Calculated properties

amorphous SiO2 with 2.1 OSiMe3 and 2.1 OH per nm², etch step (*O)3Si(OH) + HF(g) + H2O(g) → (*O)2SiF(OH) + *OH + H2O(g) (HF breaking the Si-O back bond, with H2O as the proton's relay), at the Si that starts bonded to O at 1.60, O at 1.61, O at 1.62 and O at 1.65 Å, whose 1.61 Å bond breaks, 1.45 nm² cell by HSE06-D3(BJ)//r2SCAN+rVV10 with a CCSD(T) cluster correction (remark: r2SCAN+rVV10 missed its lab check on barriers; a higher saddle may lie on the way; a lower path may exist; one patch of a glass that a learned potential made; one site of one small amorphous model; the product is barely a minimum) → reverse barrier (from the adsorbed products) 0.06 eV
hydroxylated α-Al2O3(0001) termination with 15.3 μ-OH/nm², O atom (in CH3AlClO3; bonded to O and Al; accepting an H bond from O) of the adsorbed product of the step O-AlMeCl* + O3 → O-AlCl(OOOMe)* (earlier: AlMe2Cl monomer binds at O-H and loses Me as CH4), coverage = 0.73/nm2 by PBEsol ΔSCF on r2SCAN+rVV10 geometries (remark: its lab check passed, but had no case like this; the product may have lower forms; less sure, as electrons probably drifted into a level that the hole pulls down) → core-level O 1s binding energy (from the vacuum level of the adsorbate-free surface, calibrated to one measured line) 536.17 eV, core-level O 1s binding-energy shift (relative to the substrate's own line) 1.83 eV
monoclinic HfO2 [P21/c], W on Hf's site next to a vacancy of O, charge +1, spin 1/2, on the O site with 4 Hf at a mean 2.20 Å, about C1 symmetry, nucleus: Hf with 6 O at 2.03 to 2.25 Å, 3.38 Å from the atom with the most spin by PBEsol on HSE06 geometries → net spin on the atom (in its Voronoi cell) -0.001 electrons